Crystal & Space group & Functional & Remark & Result & experiment \\
\hline
GePb$_2$C$_2$Sn & I-4m2 & r²SCAN & - & formation energy 1.0 eV per atom & - \\
InCuS$_2$ & R-3m & PBEsol & doubtful & hole mass (harmonic mean over directions) 0.707 m_e & InCuS2 (roquesite, I-42d): hole mass 1.3 m_e (Hall effect) \\
triclinic C6H12AgN2O8 & P-1, No. 2 & r2SCAN+SOC & doubtful: the average over energy may be far from the value at the Fermi level itself, and can even change the other way & density of states within about 0.4 eV of the Fermi level 0.097 states/eV per atom & - \\
TiAlCo$_2$ & P4/mmm & r²SCAN & - & density of states within about 0.2 eV of the Fermi level 0.308 states/eV per atom; mean Fermi velocity 4.300 10⁵ m/s; spin polarisation near the Fermi level 94.74 %; shear modulus (Hill average) 109.8 GPa; Young's modulus (Hill average) 273.3 GPa; elastic constant C11 335.8 GPa & - \\